Computed values

compound	symmetry	case	method	remark	result	experiment
Ta3W2Ni	P4/mmm	-	HSE	-	calculated Eg 0.00 eV	-
ScNaSSe	No. 160	-	r²SCAN	-	enthalpy of formation -1.83 eV per atom	-
NbWMo2	No. 44	-	PET-OMAD-S (machine-learned potential)	-	bulk modulus K 243 GPa	-
CaF2-type NiSi2	-	-	r²SCAN	-	electron-phonon coupling constant λ 0.275; electron MFP at 300 K 13.93 nm	-
Zr4AuGaN2	No. 187	-	GGA-PBEsol	-	enthalpy of formation -1.24 eV per atom	-
La2MgZnN	No. 123	-	SevenNet-l3i5 (machine-learned potential)	-	average volume per atom 22.8 Å^3/atom	-
AgInC4N4	No. 215	-	r2SCAN+D3(BJ)-ATM	-	ε(0) 3.5	-
tetragonal rutile VO2	-	+0.75% biaxial strain in the (110) plane	r²SCAN	-	frequency of the lowest Γ-point optical mode (negative values denote imaginary frequencies) -309.6 cm⁻¹	-
RhPt2Zn	No. 65	-	PET-OMat-S (machine-learned potential)	without LO-TO splitting	highest optical phonon frequency at Γ 212 cm⁻¹	-
NaBe4As3	No. 166	-	r²SCAN	-	enthalpy of formation -0.31 eV per atom	-
AgIn2Sn	Cm	-	HISS	doubtful	mean density of states in a window of roughly ±0.2 eV centred on EF 0.410 states/eV per atom	-
LuAt3	No. 63	on the lattice of LaAt3	r2SCAN+D3(BJ)	without LO-TO splitting	highest optical phonon frequency at Γ 115 cm⁻¹	-
In3Ga2B2P7	No. 160	-	r²SCAN	-	frequency of the lowest Γ-point optical mode (negative values denote imaginary frequencies) 39.33 cm⁻¹	-
F	No. 166	at 4.5 GPa	HSE06+D3	-	frequency of the lowest Γ-point optical mode (negative values denote imaginary frequencies) 25.47 cm⁻¹	-
ZnTaN2	No. 141	-	TM	-	enthalpy of formation -0.54 eV per atom	-
ordered AlP0.8As0.2	No. 82	-	r²SCAN	-	calculated smallest direct gap 2.290 eV	-
Ti2MoGa2	C2/m	-	HSEsol	-	calculated Eg 0.00 eV	-
Al2Te3	No. 44	-	PBE0	-	calculated smallest direct gap 2.482 eV	Al2Te3 (hexagonal, P63mc): band gap = 2.3 eV
Al3ScO6	No. 148	-	r2SCAN+D3(BJ)	-	frequency of the lowest Γ-point optical mode (negative values denote imaginary frequencies) 25.13 cm⁻¹; average high-frequency dielectric constant 3.499; directionally averaged long-wavelength refractive index 1.871; birefringence n∥ − n⊥ relative to the optic axis -0.022	-
AlB2N3	No. 8	at 12 GPa	LDA	-	calculated smallest direct gap 3.155 eV	-
MgPb2S2Se	I4/mmm	-	PET-OMAD-S (machine-learned potential)	-	Hill-averaged shear modulus GH 16.71 GPa; VRH Young's modulus 45.28 GPa; elastic tensor component C11 87.22 GPa; elastic tensor component C12 51.73 GPa; elastic tensor component C13 19.90 GPa; elastic tensor component C33 110.4 GPa	-
Cu2In3	P-3m1	-	r2SCAN+SOC	-	mean density of states in a window of roughly ±0.2 eV centred on EF 0.363 states/eV per atom	-
SrNaN	Cmcm	-	r²SCAN	-	average volume per atom 17.9 Å^3/atom	-
HgTe	P3221	-	optB88-vdW	-	calculated smallest direct gap 0.543 eV	HgTe (F-43m): band gap = 0.0 eV (300 K)